Simulation summary

* LuPt2Si2 [Fmmm]: r2SCAN ΔE_f -1.0 eV atom⁻¹